[PBE+D3(BJ)] orthorhombic SiS₂ (space group No. 72), under biaxial strain of +0.8% in the (001) plane: static permittivity = 5.4
[DFT (PBE)] Pd₃Co₅Si₈ (space group No. 8), +2% uniaxial deformation along [100]: lattice constant a = 12.17 Å, lattice constant b = 6.469 Å, lattice constant c = 5.310 Å, density = 6.664 g/cm³, mean distance to the nearest neighbour = 2.310 Å, shortest distance from Si to its first shell of neighbours = 2.248 Å
[PET-OMat-S (machine-learned potential)] ordered Hf₀.₅Ti₀.₅N (space group No. 59), +3% (001) biaxial strain, out-of-plane dimension fixed: energy relative to the unstrained cell = 34.60 meV/atom, mean in-plane stress, positive in tension = 16.02 GPa
[DFT (PBE)] LaYSc2O6 (space group P-3m1), -1% biaxial strain in the (0001) plane: energy relative to the unstrained cell = 2.290 meV/atom, mean in-plane stress, positive in tension = -2.438 GPa
[DFT (PBEsol)] ZrTa₃Si₄ (space group No. 6): volume = 15.5 Å³/atom
[PBE+U] Zn2Cr3FeO8 (space group C2/m): energy of formation = -2.14 eV/atom
[GFN1-xTB (tight binding)] B3 AlP: volume = 21.5 Å³/atom
[PBE+D3(BJ)] Sn₃GeS₂Se₆ (space group No. 164), under biaxial strain of -1.6% in the (0001) plane: calculated band gap = 0.00 eV